HSEsol run on Ca2MgAg3 [P-3m1], (10-10) surface, 13.0 Å film finished: E_vac − E_F = 3.29 eV
SOGGA run on EuSeS [Cm, monoclinic] (remark: doubtful: it includes the strain energy of another functional's geometry) finished: ΔH_mix relative to EuSe2 (Immm) and EuS2 (Immm) = 14.99 meV/atom
DFT-HSE06 run on ordered Y2NiSi0.5Ge1.5 [Cm, monoclinic] (remark: doubtful: it includes the strain energy of another functional's geometry) finished: ΔH_mix relative to Y2NiSi2 (C2/m) and Y2NiGe2 (C2/m) = 5.928 meV/atom
HSE12 run on Ru2Si, (010) film, about 8 Å thick finished: calculated E_g = 0.00 eV
DFT-r2SCAN run on In4N2AsSb [Pmm2, orthorhombic], phosphorus on the arsenic site (P_As), 1/4 substitution finished: electronic DOS in a window of about ±0.4 eV centered on the Fermi energy = 0.175 states/eV per atom
DFT-r2SCAN run on Sr2NiCuP2 [P-6m2] finished: electronic DOS in a window of about ±0.2 eV centered on the Fermi energy = 0.362 states/eV per atom
DFT-r2SCAN run on ordered Rb4PtAs1.5P0.5 [Cm, monoclinic] finished: formation energy from the elements = -0.49 eV atom⁻¹
DFT-PBEsol run on Sc4MnCrCo6 [C2/m] finished: mean atomic volume = 13.3 Å^3/atom
DFT-PBEsol run on AgZnVO4 [I-4], (100) surface, 12.6 Å film finished: CBM depth below vacuum = 4.95 eV
DFT-HSE06 run on Ru7CuAl6 [P4/mmm, tetragonal] finished: formation energy from the elements = -0.60 eV atom⁻¹
DFT-r2SCAN run on Cu2O [Cmcm], (100) surface, 3.7 Å film finished: calculated lowest direct bandgap = 1.218 eV; vs experiment: bulk Cu2O (Pn-3m): band gap 2.1 eV (direct)
LC-ωPBE run on stannite Cu2HgSiTe4 [I-42m] finished: calculated maximum bandgap in the neighbourhood of the Fermi energy = 5.605 eV, calculated HOMO-LUMO gap = 5.605 eV
DFT-PBEsol run on MgZn6O7 [Imm2, orthorhombic], neutral zinc vacancy (V_Zn) (site 2 of 3), vs. pure elements, 28 atoms/cell finished: formation energy = 5.61 eV
DFT-PBEsol run on ordered Ta0.8Nb0.2Ir [P4/mmm, tetragonal] finished: lowest zone-center optical phonon frequency (negative if imaginary) = 46.30 1/cm
DFT-r2SCAN run on SnGe6 [P-1], neutral Sn vacancy, 28-atom cell, Ge-rich (remark: doubtful: it includes the strain energy of another functional's geometry) finished: formation energy = 2.58 eV
DFT-r2SCAN run on BeCd3Te2Se2 [Cmm2] finished: formation energy from the elements = -0.62 eV atom⁻¹
DFT-PBEsol run on HfW2 [P63/mmc], Mn substituting for W (6-fold site), 1 in 24 finished: electronic DOS in a window of about ±0.4 eV centered on the Fermi energy = 0.537 states/eV per atom
DFT-HSE06 run on NiSn [P6/mmm, hexagonal], (10-11) slab, d_slab = 5.2 Å finished: electronic DOS in a window of about ±0.2 eV centered on the Fermi energy = 0.387 states/eV per atom
DFT-r2SCAN run on Ge3SeTe2 [P3m1, trigonal], phosphorus on the selenium site (P_Se), 1/4 substitution finished: substitution energy E_sub = 0.96 eV
r²SCAN+SOC run on BaPdGa [P2_13, cubic], (110) slab, d_slab = 9.6 Å finished: electronic DOS in a window of about ±0.2 eV centered on the Fermi energy = 0.634 states/eV per atom
r²SCAN+SOC run on ZrPS [P4/nmm, tetragonal], (100) slab, d_slab = 5.3 Å finished: electronic DOS in a window of about ±0.2 eV centered on the Fermi energy = 0.330 states/eV per atom
DFT-PBEsol run on ordered AgAlS0.5Se1.5 [C2, monoclinic] finished: hole conductivity effective mass (directional harmonic mean) = 0.416 m_e, VRH shear modulus G = 17.43 GPa, polycrystalline Young's modulus (Hill) = 46.55 GPa, Poisson's ratio ν_H in the Hill approximation = 0.335, v_L (polycrystal) = 3.809 km s⁻¹
DFT-HSE06 run on Ba3Pb5 [Cmcm, orthorhombic], (100) slab, d_slab = 11.1 Å (remark: doubtful: it includes the strain energy of another functional's geometry) finished: surface energy γ = 0.47 J/m2
DFT-r2SCAN run on WMoAl10 [P312], Cd substituting for Al (site 1 of 5), 1 in 30 finished: substitution energy E_sub = 1.49 eV
vdW-DF-C09 run on Ti8In [I4/mmm, tetragonal] (remark: doubtful: it includes the strain energy of another functional's geometry) finished: formation energy from the elements = -0.05 eV atom⁻¹
DFT-PBEsol run on MgSiPAs [I2_12_12_1, orthorhombic] finished: mean atomic volume = 22.0 Å^3/atom
DFT-r2SCAN run on HfAu5 [C2/m, monoclinic] finished: shortest interatomic distance = 2.837 Å
DFT-r2SCAN run on Ni6BSi2 [P31m], Ge substituting for Si, 1 in 6 finished: substitution energy E_sub = 0.86 eV
DFT (LDA) run on CaAg2 [Imma, orthorhombic] finished: electronic DOS in a window of about ±0.4 eV centered on the Fermi energy = 0.413 states/eV per atom
DFT-r2SCAN run on Au8Ag3In2 [Cmmm] finished: electronic DOS in a window of about ±0.4 eV centered on the Fermi energy = 0.302 states/eV per atom
r²SCAN+rVV10 run on Ni2SnSb [Pbcm, orthorhombic], (100) slab, d_slab = 7.9 Å finished: electronic DOS in a window of about ±0.2 eV centered on the Fermi energy = 0.653 states/eV per atom
PET-OMAD-S+D3(BJ) (machine-learned potential) run on MgCd2S3 [Cmc2_1, orthorhombic], (100) slab, d_slab = 6.1 Å finished: surface energy γ = 0.66 J/m2